Computed values

- Ru/Cu(110) (single adatom, 1.5% biaxial compression): transition-state theory on r2SCAN+rVV10 (remark: not checked against measurements; the prefactor is assumed, and may be tenfold off) hop frequency per pathway in the easiest direction at 25 °C 8.5e+06 s⁻¹, hop frequency per pathway in the easiest direction at 100 °C 1.2e+08 s⁻¹, hop frequency per pathway in the easiest direction at 250 °C 2.6e+09 s⁻¹, hop frequency per pathway in the easiest direction at 400 °C 1.4e+10 s⁻¹